1. AgSbS2 (silver antimony disulfide) [Pnma], +1% equibiaxial strain in (010), other strain components zero: PET-OMat-S+D3(BJ) (machine-learned potential) E_strain 1.410 meV atom⁻¹, ⟨σ∥⟩ (tension positive) 0.936 GPa
2. BaScAgSe3 [P2_1/m], biaxially strained by -0.8% in the (001) plane: PET-OMat-S (machine-learned potential) E_strain 0.638 meV atom⁻¹, ⟨σ∥⟩ (tension positive) -0.468 GPa
3. Ni3Cu3Ga2 [Pmmm], biaxially strained by -1.5% in the (010) plane: PET-OMat-S (machine-learned potential) E_strain 3.804 meV atom⁻¹, ⟨σ∥⟩ (tension positive) -3.614 GPa
4. ordered WSe1.25Te0.75 [Cm], ε_[010] = +3.6%, uniaxial: PET-OMat-S+D3(BJ) (machine-learned potential) E_strain 11.97 meV atom⁻¹, longitudinal stress in uniaxial tension (+) or compression (−) 4.702 GPa